At the r2SCAN level, a near-interface Ge DB (three O back bonds) in nitrided GeO2 on Ge(001) (5.1 Å into the amorphous GeO2 from interface 1, total charge 0, reaction: Ge• + H2 → Ge-H + H) (remark: one path at one site in one model; the end was held apart, and is no minimum; a doubtful saddle; no saddle lies above both ends; only H's modes are counted; not checked against measurements) shows a ZPE correction to the forward barrier (H) of -0.114 eV, a zero-point energy correction to the forward activation energy, with deuterium of -0.081 eV, a ZPE correction to the reverse activation energy (H) of 0.000 eV, a ZPE(transition state) − ZPE(final state) for deuterium of 0.000 eV, a zero-point vibrational energy (ZPVE) correction to the energy of reaction, with H of -0.114 eV and a zero-point vibrational energy (ZPVE) correction to the energy of reaction, deuterium case of -0.081 eV.
At the r2SCAN level, a C dangling bond (three Si back bonds) near the interface of SiO2 with the polar faces of 4H-SiC (0.8 Å into the 4H-SiC from interface 2, the C face, (000-1), of 4H-SiC against SiO2, total charge 0, reaction: C-H → bare C + H on a nearby anion) (remark: one path at one site in one model; only H's modes are counted, with one too many at the saddle; the same calculation in HSE06 missed its lab check) shows a ZPE correction to the forward barrier (H) of 0.007 eV, a zero-point energy correction to the forward activation energy, with deuterium of 0.005 eV, a ZPE correction to the reverse activation energy (H) of 0.026 eV, a ZPE(transition state) − ZPE(final state) for deuterium of 0.018 eV, a zero-point vibrational energy (ZPVE) correction to the energy of reaction, with H of -0.018 eV and a zero-point vibrational energy (ZPVE) correction to the energy of reaction, deuterium case of -0.013 eV.
At the r2SCAN level, a regular Al-O bond near the interface of amorphous Al2O3 on bixbyite In2O3(001) (0.4 Å into the amorphous Al2O3 from interface 1, total charge 0, reaction: Al-O + H2O → Al-OH + H-O) (remark: one path at one site in one model; the bonds that change differ from those named; only H's modes are counted, with one too many at the saddle; not checked against measurements) shows a ZPE correction to the forward barrier (H) of -0.089 eV, a zero-point energy correction to the forward activation energy, with deuterium of -0.063 eV, a ZPE correction to the reverse activation energy (H) of -0.092 eV, a ZPE(transition state) − ZPE(final state) for deuterium of -0.065 eV, a zero-point vibrational energy (ZPVE) correction to the energy of reaction, with H of 0.003 eV and a zero-point vibrational energy (ZPVE) correction to the energy of reaction, deuterium case of 0.002 eV.
At the r2SCAN level, regular O atom near the a-Al2O3/a-In3GaZn2O8 interface (1.4 Å into the amorphous Al2O3 from interface 2, total charge +1, reaction: O-H → H on another O, sought towards the channel's middle) (remark: one path at one site in one model; may include a change elsewhere in the stack; only H's modes are counted, with one too many at the saddle; not checked against measurements) shows a ZPE correction to the forward barrier (H) of -0.091 eV, a zero-point energy correction to the forward activation energy, with deuterium of -0.064 eV, a ZPE correction to the reverse activation energy (H) of -0.080 eV, a ZPE(transition state) − ZPE(final state) for deuterium of -0.056 eV, a zero-point vibrational energy (ZPVE) correction to the energy of reaction, with H of -0.011 eV and a zero-point vibrational energy (ZPVE) correction to the energy of reaction, deuterium case of -0.008 eV.
At the r2SCAN level, an O vacancy near the interface of amorphous HfO2 on amorphous InGaZnO4 (0.7 Å into the amorphous HfO2 from interface 2, total charge +1, reaction: H in the O vacancy → the vacancy + H on a nearby anion) (remark: one path at one site in one model; only H's modes are counted; not checked against measurements) shows a ZPE correction to the forward barrier (H) of -0.060 eV, a zero-point energy correction to the forward activation energy, with deuterium of -0.043 eV, a ZPE correction to the reverse activation energy (H) of -0.162 eV, a ZPE(transition state) − ZPE(final state) for deuterium of -0.115 eV, a zero-point vibrational energy (ZPVE) correction to the energy of reaction, with H of 0.102 eV and a zero-point vibrational energy (ZPVE) correction to the energy of reaction, deuterium case of 0.072 eV.
At the r2SCAN level, an O vacancy near the interface of amorphous SiO2 on rutile SnO2(101) (0.3 Å into the rutile SnO2 from interface 1, total charge +1, reaction: H in the O vacancy → the vacancy + H on a nearby anion) (remark: one path at one site in one model; only H's modes are counted; not checked against measurements) shows a ZPE correction to the forward barrier (H) of -0.060 eV, a zero-point energy correction to the forward activation energy, with deuterium of -0.042 eV, a ZPE correction to the reverse activation energy (H) of -0.133 eV, a ZPE(transition state) − ZPE(final state) for deuterium of -0.094 eV, a zero-point vibrational energy (ZPVE) correction to the energy of reaction, with H of 0.073 eV and a zero-point vibrational energy (ZPVE) correction to the energy of reaction, deuterium case of 0.052 eV.
According to r2SCAN, Si dangling bond back-bonded to two Si and one O near the SiO2/Si(001) interface (1.2 Å into the Si from interface 1, total charge +1, reaction: Si-H → bare Si + H in a nearby bond) (remark: one path at one site in one model; only H's modes are counted; the same calculation in HSE06 missed its lab check) has a ZPE correction to the forward barrier (H) of -0.072 eV, a zero-point energy correction to the forward activation energy, with deuterium of -0.051 eV, a ZPE correction to the reverse activation energy (H) of -0.054 eV, a ZPE(transition state) − ZPE(final state) for deuterium of -0.038 eV, a zero-point vibrational energy (ZPVE) correction to the energy of reaction, with H of -0.019 eV and a zero-point vibrational energy (ZPVE) correction to the energy of reaction, deuterium case of -0.013 eV.
According to r2SCAN, an O vacancy near the interface of SiO2 on the polar faces of GaN (6.1 Å into the amorphous SiO2 from interface 1, the Ga face, (0001), of GaN against SiO2, total charge 0, reaction: Si-Si + H2O → Si-OH + H-Si) (remark: one path at one site in one model; may include a change elsewhere in the stack; only H's modes are counted, with one too many at the saddle; not checked against measurements) has a ZPE correction to the forward barrier (H) of -0.042 eV, a zero-point energy correction to the forward activation energy, with deuterium of -0.030 eV, a ZPE correction to the reverse activation energy (H) of 0.037 eV, a ZPE(transition state) − ZPE(final state) for deuterium of 0.026 eV, a zero-point vibrational energy (ZPVE) correction to the energy of reaction, with H of -0.079 eV and a zero-point vibrational energy (ZPVE) correction to the energy of reaction, deuterium case of -0.056 eV.
According to r2SCAN, regular O atom near the a-HfO2/a-InGaZn4O7 interface (0.8 Å into the amorphous HfO2 from interface 2, total charge +1, reaction: O-H → H on another O, sought towards the channel's middle) (remark: one path at one site in one model; only H's modes are counted; not checked against measurements) has a ZPE correction to the forward barrier (H) of -0.132 eV, a zero-point energy correction to the forward activation energy, with deuterium of -0.093 eV, a ZPE correction to the reverse activation energy (H) of -0.144 eV, a ZPE(transition state) − ZPE(final state) for deuterium of -0.102 eV, a zero-point vibrational energy (ZPVE) correction to the energy of reaction, with H of 0.012 eV and a zero-point vibrational energy (ZPVE) correction to the energy of reaction, deuterium case of 0.009 eV.
According to r2SCAN, a Si dangling bond (backed by two Si and one O) near the interface of Al2O3 on Si(001) (0.6 Å into the Si from interface 2, the lower (001) face of Si against Al2O3, total charge +1, reaction: Si-H + H in a bond of the channel → bare Si + H2) (remark: one path at one site in one model; only H's modes are counted; the same calculation in HSE06 missed its lab check) has a ZPE correction to the forward barrier (H) of -0.082 eV, a zero-point energy correction to the forward activation energy, with deuterium of -0.058 eV, a ZPE correction to the reverse activation energy (H) of -0.010 eV, a ZPE(transition state) − ZPE(final state) for deuterium of -0.007 eV, a zero-point vibrational energy (ZPVE) correction to the energy of reaction, with H of -0.071 eV and a zero-point vibrational energy (ZPVE) correction to the energy of reaction, deuterium case of -0.050 eV.
According to r2SCAN, a N3≡Si• dangling bond near the Si3N4/Al0.25Ga0.75N polar-face interfaces (1.0 Å into the amorphous Si3N4 from interface 2, the N face, (000-1), of Al0.25Ga0.75N against Si3N4, total charge 0, reaction: Si• + H2O → Si-OH + H) (remark: one path at one site in one model; the released atom ends up bonded, not free; only H's modes are counted; not checked against measurements) has a ZPE correction to the forward barrier (H) of -0.167 eV, a zero-point energy correction to the forward activation energy, with deuterium of -0.118 eV, a ZPE correction to the reverse activation energy (H) of -0.090 eV, a ZPE(transition state) − ZPE(final state) for deuterium of -0.063 eV, a zero-point vibrational energy (ZPVE) correction to the energy of reaction, with H of -0.078 eV and a zero-point vibrational energy (ZPVE) correction to the energy of reaction, deuterium case of -0.055 eV.
According to r2SCAN, a regular O atom near the interface of amorphous Al2O3 on ZnO(11-20) (2.1 Å into the amorphous Al2O3 from interface 1, total charge +1, reaction: O-H → H on another O, sought towards the channel's middle) (remark: one path at one site in one model; the bonds that change differ from those named; only H's modes are counted; not checked against measurements) has a ZPE correction to the forward barrier (H) of -0.104 eV, a zero-point energy correction to the forward activation energy, with deuterium of -0.074 eV, a ZPE correction to the reverse activation energy (H) of -0.141 eV, a ZPE(transition state) − ZPE(final state) for deuterium of -0.100 eV, a zero-point vibrational energy (ZPVE) correction to the energy of reaction, with H of 0.037 eV and a zero-point vibrational energy (ZPVE) correction to the energy of reaction, deuterium case of 0.026 eV.
According to r2SCAN, V_N defect in the interface region of Si3N4 on Si(001) (0.3 Å into the amorphous Si3N4 from interface 1, total charge +2, reaction: H in the N vacancy → the vacancy + H on a nearby anion) (remark: one path at one site in one model; a route with other bond changes is lower; only H's modes are counted; not checked against measurements) has a ZPE correction to the forward barrier (H) of -0.098 eV, a zero-point energy correction to the forward activation energy, with deuterium of -0.070 eV, a ZPE correction to the reverse activation energy (H) of -0.180 eV, a ZPE(transition state) − ZPE(final state) for deuterium of -0.127 eV, a zero-point vibrational energy (ZPVE) correction to the energy of reaction, with H of 0.082 eV and a zero-point vibrational energy (ZPVE) correction to the energy of reaction, deuterium case of 0.058 eV.
At the r2SCAN level, a C dangling bond (backed by three Si) near the interface of Al2O3 on 4H-SiC(0001) (1.0 Å into the 4H-SiC from interface 2, the C face, (000-1), of 4H-SiC against Al2O3, total charge +1, reaction: among the atoms of C-H + H in a bond of the channel, a step that breaks C-Si, C-H and Si-H and forms C-H, C-Si and O-Al) (remark: one path at one site in one model; a more direct path may be much lower; only H's modes are counted; the same calculation in HSE06 missed its lab check) shows a ZPE correction to the forward barrier (H) of -0.110 eV, a zero-point energy correction to the forward activation energy, with deuterium of -0.078 eV, a ZPE correction to the reverse activation energy (H) of -0.108 eV, a ZPE(transition state) − ZPE(final state) for deuterium of -0.077 eV, a zero-point vibrational energy (ZPVE) correction to the energy of reaction, with H of -0.002 eV and a zero-point vibrational energy (ZPVE) correction to the energy of reaction, deuterium case of -0.001 eV.
According to r2SCAN, a Si dangling bond (backed by three Si, a centre of the Pb family) near the interface of interface between Si2N2O and Si(001) (0.8 Å into the Si from interface 1, total charge 0, reaction: Si• + NH3 → Si-NH2 + H) (remark: one path at one site in one model; the released atom ends up bonded, not free; the bonds that change differ from those named; the products have a lower arrangement; the end differs between HSE06 and r2SCAN; only H's modes are counted; not checked against measurements) has a ZPE correction to the forward barrier (H) of -0.213 eV, a zero-point energy correction to the forward activation energy, with deuterium of -0.150 eV, a ZPE correction to the reverse activation energy (H) of -0.123 eV, a ZPE(transition state) − ZPE(final state) for deuterium of -0.087 eV, a zero-point vibrational energy (ZPVE) correction to the energy of reaction, with H of -0.090 eV and a zero-point vibrational energy (ZPVE) correction to the energy of reaction, deuterium case of -0.064 eV.
At the r2SCAN level, a Ga dangling bond (backed by three As) near the interface of HfO2 on GaAs(110) (1.0 Å into the GaAs from interface 2, the lower (110) face of GaAs against HfO2, total charge 0, reaction: Ga• + H2 → Ga-H + H) (remark: one path at one site in one model; the released atom ends up bonded, not free; only H's modes are counted; not checked against measurements) shows a ZPE correction to the forward barrier (H) of -0.120 eV, a zero-point energy correction to the forward activation energy, with deuterium of -0.085 eV, a ZPE correction to the reverse activation energy (H) of -0.123 eV, a ZPE(transition state) − ZPE(final state) for deuterium of -0.087 eV, a zero-point vibrational energy (ZPVE) correction to the energy of reaction, with H of 0.003 eV and a zero-point vibrational energy (ZPVE) correction to the energy of reaction, deuterium case of 0.002 eV.